| Compound | System | Functional | Remark | Result |
|---|---|---|---|---|
| indium gallium oxide (amorphous, 2 In per 1 Ga) | O atom (bonded to 4 In; 3.03 Å from the defect) at interstitial H (charge -1; as a hydroxyl; nearest metals Ga at 2.4 Å, In at 2.5 Å, In at 2.6 Å, In at 2.6 Å and In at 2.9 Å) | r2SCAN | such values missed their lab check; a learned potential made the glass; it may ionize in a larger cell; metals trap two of the electrons, and in HSE06 such forms are almost never as stable as charge +1 | ¹⁷O QCC (C_Q) 1.78 MHz; quadrupolar asymmetry parameter ηQ 0.67 |
| gallium zinc oxide (amorphous, 2 Ga per 1 Zn) | O atom (bonded to 2 Ga and 1 Zn; 2.93 Å from the defect) at interstitial H (charge +1; as a hydroxyl; nearest metals Ga at 2.4 Å, Zn at 2.5 Å, Ga at 2.5 Å, Ga at 2.6 Å and Zn at 3.3 Å) | LAK on r2SCAN geometries | such values missed their lab check; a learned potential made the glass | ¹⁷O QCC (C_Q) 5.00 MHz |
| indium gallium oxide (amorphous, 3 In per 1 Ga) | O atom (bonded to 2 In and 1 Ga; 3.64 Å from the defect) at an O vacancy holding two H (charge 0; as two H on metals; the missing O was bonded to 2 In and 2 Ga; nearest metals Ga at 1.8 Å, In at 2.3 Å, Ga at 2.5 Å, In at 2.6 Å and Ga at 3.5 Å) | LAK on r2SCAN geometries | such values missed their lab check; a learned potential made the glass | ¹⁷O QCC (C_Q) 4.99 MHz |
| indium zinc oxide (amorphous, 2 In per 1 Zn) | O atom (bonded to 3 In; 3.63 Å from the defect) at an O vacancy (charge +2; the missing O was bonded to 3 In; nearest metals In at 2.0 Å, In at 2.5 Å, In at 3.4 Å, In at 3.5 Å and In at 3.7 Å) | r2SCAN | such values missed their lab check; a learned potential made the glass | ¹⁷O QCC (C_Q) 4.97 MHz; quadrupolar asymmetry parameter ηQ 0.41 |
| amorphous InGaZnO4 of low density (4.75 g/cm³) | O atom (bonded to 2 In and 2 Zn; 3.70 Å from the defect) at interstitial H (charge +1; as a hydroxyl; nearest metals Ga at 2.4 Å, Zn at 2.6 Å, In at 2.7 Å, Ga at 3.2 Å and Zn at 3.3 Å) | LAK on r2SCAN geometries | such values missed their lab check; a learned potential made the glass; includes a lasting rearrangement of the glass | ¹⁷O QCC (C_Q) 2.03 MHz |
| indium zinc oxide (amorphous, 1 In per 5 Zn) | O atom (bonded to 2 In and 2 Zn; 3.61 Å from the defect) at an O vacancy holding one H (charge -1; as H on metal; the missing O was bonded to 2 In and 1 Zn; nearest metals In at 1.7 Å, Zn at 1.8 Å, In at 2.6 Å, Zn at 2.8 Å and In at 3.0 Å) | LAK on r2SCAN geometries | such values missed their lab check; a learned potential made the glass; it may ionize in a larger cell; metals trap two of the electrons, and in HSE06 such forms are almost never as stable as charge +1; the sign means little, as η is near 1 | ¹⁷O QCC (C_Q) -3.20 MHz |
| indium zinc oxide (amorphous, 1 In per 1 Zn) | O atom (bonded to 3 In and 1 Zn at 1.98 to 2.48 Å), quenched sample no. 7, free of defects | r2SCAN | such values missed their lab check; a learned potential made the glass | ¹⁷O QCC (C_Q) -1.49 MHz; quadrupolar asymmetry parameter ηQ 0.38 |
| amorphous multicomponent oxide with In, Ga and Zn cations in a mole ratio of 1:4:1 | O atom (bonded to 3 Ga and 1 Zn; 2.46 Å from the defect) at an O vacancy (charge 0; the missing O was bonded to 1 In, 1 Ga and 1 Zn; nearest metals Ga at 1.5 Å, In at 1.6 Å, Zn at 2.2 Å, Ga at 3.3 Å and Ga at 3.6 Å) | HSE06 on r2SCAN geometries | such values missed their lab check; a learned potential made the glass; the sign means little, as η is near 1 | ¹⁷O QCC (C_Q) -2.52 MHz |
| gallium zinc oxide (amorphous, 5 Ga per 1 Zn) | O atom (of a hydroxyl; neighbours Ga at 1.91 Å (which has 5 O), Ga at 1.91 Å (6 O); H at 0.971 Å; 0.97 Å from the defect) at interstitial H (charge +1; as a hydroxyl; nearest metals Ga at 2.3 Å, Ga at 2.4 Å, Ga at 2.7 Å, Ga at 2.9 Å and Ga at 3.1 Å) | r2SCAN | such values missed their lab check; a learned potential made the glass; the sign means little, as η is near 1 | ¹⁷O QCC (C_Q) 7.09 MHz; quadrupolar asymmetry parameter ηQ 0.77 |
| indium zinc oxide (amorphous, 1 In per 2 Zn) | O atom (bonded to 3 In; 2.98 Å from the defect) at an O vacancy holding one H (charge +1; as H on metal; the missing O was bonded to 2 In and 2 Zn; nearest metals Zn at 1.9 Å, In at 2.3 Å, Zn at 2.6 Å, In at 2.7 Å and Zn at 3.1 Å) | LAK on r2SCAN geometries | such values missed their lab check; a learned potential made the glass | ¹⁷O QCC (C_Q) 4.21 MHz |
| indium zinc oxide (amorphous, 1 In per 3 Zn) | O atom (bonded to 2 In and 1 Zn; 3.25 Å from the defect) at an O vacancy holding two H (charge 0; as two H on metals; the missing O was bonded to 3 In and 1 Zn; nearest metals In at 1.7 Å, Zn at 2.3 Å, In at 2.4 Å, In at 2.7 Å and In at 3.6 Å) | LAK on r2SCAN geometries | such values missed their lab check; a learned potential made the glass | ¹⁷O QCC (C_Q) 4.46 MHz |
| amorphous multicomponent oxide with In, Ga and Zn cations in a mole ratio of 5:1:6 | O atom (bonded to 2 In and 1 Zn at 1.90 to 2.17 Å), quenched sample no. 5, free of defects | HSE06 on r2SCAN geometries | such values missed their lab check; a learned potential made the glass | ¹⁷O QCC (C_Q) 6.07 MHz |
| amorphous multicomponent oxide with In, Ga and Zn cations in a mole ratio of 1:3:6 | O atom (bonded to 2 Ga and 1 Zn; 1.95 Å from the defect) at an O vacancy holding two H (charge +2; as one H on metal and a hydroxyl; the missing O was bonded to 2 Ga and 1 Zn; nearest metals Ga at 1.8 Å, Ga at 1.9 Å, Zn at 2.6 Å, Zn at 3.2 Å and Ga at 3.4 Å) | r2SCAN | such values missed their lab check; a learned potential made the glass | ¹⁷O QCC (C_Q) 3.52 MHz; quadrupolar asymmetry parameter ηQ 0.36 |
| amorphous multicomponent oxide with In, Ga and Zn cations in a mole ratio of 3:2:1 | O atom (bonded to 2 In and 2 Ga at 1.89 to 2.21 Å), quenched sample no. 6, free of defects | r2SCAN | such values missed their lab check; a learned potential made the glass | ¹⁷O QCC (C_Q) 2.12 MHz; quadrupolar asymmetry parameter ηQ 0.19 |
| gallium zinc oxide (amorphous, 1 Ga per 1 Zn) | O atom (of a hydroxyl; neighbours Ga at 1.89 Å (which has 4 O), Ga at 1.92 Å (4 O); H at 0.982 Å; 0.98 Å from the defect) at interstitial H (charge +1; as a hydroxyl; nearest metals Ga at 2.4 Å, Ga at 2.5 Å, Ga at 2.6 Å, Zn at 2.9 Å and Zn at 3.1 Å) | HSE06 on r2SCAN geometries | such values missed their lab check; a learned potential made the glass; includes a lasting rearrangement of the glass | ¹⁷O QCC (C_Q) 7.35 MHz; quadrupolar asymmetry parameter ηQ 0.67 |
| amorphous multicomponent oxide with In, Ga and Zn cations in a mole ratio of 2:3:1 | O atom (bonded to 1 In, 1 Ga and 1 Zn; 3.23 Å from the defect) at an O vacancy holding one H (charge -1; as H on metal; the missing O was bonded to 1 In, 2 Ga and 1 Zn; nearest metals Ga at 1.6 Å, Ga at 1.8 Å, Zn at 2.5 Å, In at 2.8 Å and Ga at 3.3 Å) | HSE06 on r2SCAN geometries | such values missed their lab check; a learned potential made the glass; metals trap two of the electrons, and in HSE06 such forms are almost never as stable as charge +1 | ¹⁷O QCC (C_Q) 5.37 MHz |